DFT results

CeBiTe in P4/nmm, -4.5% biaxial strain in the (100) plane by r²SCAN (remark: doubtful: the cells may be in different spin or electronic states, so their differences needn't come from the stated change) -> density of states within about 0.2 eV of the Fermi energy 1.757 states/eV per atom, spin polarization near E_F 86.65 %, maximum site-projected spin moment 0.804 μ_B
In3NSb2 in #8 by HSE (remark: doubtful: the cells may differ in a second way, such as a distortion that only some of them made, so their differences needn't come from the stated change) -> density of states within about 0.2 eV of the Fermi energy 0.287 states/eV per atom
L12 HfPt3 in #221 by OFR2 -> density of states within about 0.2 eV of the Fermi energy 0.064 states/eV per atom
β-ZrSi in Cmcm, -3% uniaxial strain along [001] by r²SCAN -> density of states within about 0.2 eV of the Fermi energy 0.244 states/eV per atom, mean Fermi speed 5.295 10⁵ m/s, strain energy E_s 10.47 meV per atom, σ (uniaxial, tension positive) -6.472 GPa
Ir2MgPb2 in #59 by r²SCAN+rVV10+SOC -> density of states within about 0.2 eV of the Fermi energy 0.428 states/eV per atom
Hf3Si in #63 by r²SCAN -> density of states within about 0.2 eV of the Fermi energy 0.526 states/eV per atom
TiNi5Cu2 in I4/mmm, +1.6% biaxial strain in the (001) plane by HSE -> density of states within about 0.2 eV of the Fermi energy 0.194 states/eV per atom, strain energy E_s 2.378 meV per atom, average in-plane stress (σ_xx + σ_yy)/2 (tensile > 0) 2.120 GPa
AlPtRhRu in #216 by MVS (remark: doubtful: the average over energy may be far from the value at the Fermi level itself, and can even change the other way) -> density of states within about 0.2 eV of the Fermi energy 1.424 states/eV per atom
VMnAl2 in P4/mmm, -1.5% biaxial strain in the (001) plane by HISS -> density of states within about 0.2 eV of the Fermi energy 0.292 states/eV per atom, spin polarization near E_F -71.05 %, maximum site-projected spin moment 3.495 μ_B
As2In4NP in #156 by MVS -> density of states within about 0.2 eV of the Fermi energy 0.043 states/eV per atom
MoOs3 in #59, on the lattice of CrOs3 by r²SCAN+rVV10 -> density of states within about 0.2 eV of the Fermi energy 0.689 states/eV per atom
NW in #194 by HSE -> density of states within about 0.2 eV of the Fermi energy 0.400 states/eV per atom
GaSbSe2Te in #156 by rev-vdW-DF2 -> density of states within about 0.2 eV of the Fermi energy 0.138 states/eV per atom
Pd7PtZr in #44, on the lattice of WPd7Pt by r²SCAN -> density of states within about 0.2 eV of the Fermi energy 0.840 states/eV per atom
MoRh6Sn in #123 by DFT-LDA -> density of states within about 0.2 eV of the Fermi energy 0.641 states/eV per atom
Fe2In3 in P-3m1, -1% biaxial strain in the (0001) plane by r²SCAN -> density of states within about 0.2 eV of the Fermi energy 0.330 states/eV per atom, spin polarization near E_F -33.69 %, maximum site-projected spin moment 2.684 μ_B, strain energy E_s 2.390 meV per atom, average in-plane stress (σ_xx + σ_yy)/2 (tensile > 0) -2.009 GPa
HgPb3S3Se in #47 by r²SCAN -> density of states within about 0.2 eV of the Fermi energy 0.048 states/eV per atom
BaK2O4Pt in #119 by GGA-PBEsol -> density of states within about 0.2 eV of the Fermi energy 1.387 states/eV per atom
HfCo3B2 in P6/mmm by optB88-vdW -> density of states within about 0.2 eV of the Fermi energy 0.491 states/eV per atom
Na4CuP2 in R-3m by r²SCAN -> density of states within about 0.2 eV of the Fermi energy 0.516 states/eV per atom
Al3CoNi2 in #123 by GGA-PBEsol -> density of states within about 0.2 eV of the Fermi energy 0.505 states/eV per atom, G_VRH 88.47 GPa, Young's modulus (Voigt–Reuss–Hill average) 227.9 GPa, single-crystal elastic constant C11 253.8 GPa, single-crystal elastic constant C12 135.4 GPa, single-crystal elastic constant C13 151.8 GPa
CuCo in Pmma by TM -> density of states within about 0.2 eV of the Fermi energy 0.745 states/eV per atom, mean Fermi speed 3.191 10⁵ m/s, spin polarization near E_F -56.27 %, maximum site-projected spin moment 1.735 μ_B
AlBa2Ni in #160 by GGA-PBEsol -> density of states within about 0.2 eV of the Fermi energy 1.074 states/eV per atom, mean Fermi speed 2.967 10⁵ m/s, single-crystal elastic constant C11 20.83 GPa, single-crystal elastic constant C12 25.33 GPa, single-crystal elastic constant C13 7.32 GPa, single-crystal elastic constant C33 19.03 GPa
AlBMn in #65 by r²SCAN+rVV10 -> density of states within about 0.2 eV of the Fermi energy 0.368 states/eV per atom
Hf4C2AsS in P-6m2, +0.5% uniaxial strain along [0001] by r²SCAN -> density of states within about 0.2 eV of the Fermi energy 0.322 states/eV per atom, strain energy E_s 0.368 meV per atom, σ (uniaxial, tension positive) 1.344 GPa
Ag7Zn3 in #12 by r²SCAN -> density of states within about 0.2 eV of the Fermi energy 0.236 states/eV per atom
AsFeMn2 in #216, +3% biaxial strain in the (110) plane by BEEF-vdW (remark: doubtful) -> density of states within about 0.2 eV of the Fermi energy 0.713 states/eV per atom, mean Fermi speed 1.699 10⁵ m/s, spin polarization near E_F 97.09 %, maximum site-projected spin moment 2.713 μ_B
Nb3Ni4 in I4/mmm, +1.5% biaxial strain in the (110) plane by GGA-PBEsol -> density of states within about 0.2 eV of the Fermi energy 0.711 states/eV per atom, strain energy E_s 6.543 meV per atom, average in-plane stress (σ_xx + σ_yy)/2 (tensile > 0) 5.361 GPa
Ge2NiPdPt2 in #156 by GGA-PBEsol -> density of states within about 0.2 eV of the Fermi energy 0.397 states/eV per atom
Hf2NiPtSi4 in #6, -0.75% biaxial strain in the (001) plane by r²SCAN -> density of states within about 0.2 eV of the Fermi energy 0.249 states/eV per atom, strain energy E_s 1.218 meV per atom, average in-plane stress (σ_xx + σ_yy)/2 (tensile > 0) -1.782 GPa
Co6CuTa in #123, +3% uniaxial strain along [001] by GGA-PBEsol -> density of states within about 0.2 eV of the Fermi energy 1.092 states/eV per atom, spin polarization near E_F -82.87 %, maximum site-projected spin moment 1.674 μ_B, strain energy E_s 5.780 meV per atom, σ (uniaxial, tension positive) 5.555 GPa
CrN4TiV2 in #65 by GGA-PBEsol (remark: doubtful) -> density of states within about 0.2 eV of the Fermi energy 0.795 states/eV per atom, spin polarization near E_F -1.65 %, maximum site-projected spin moment 1.670 μ_B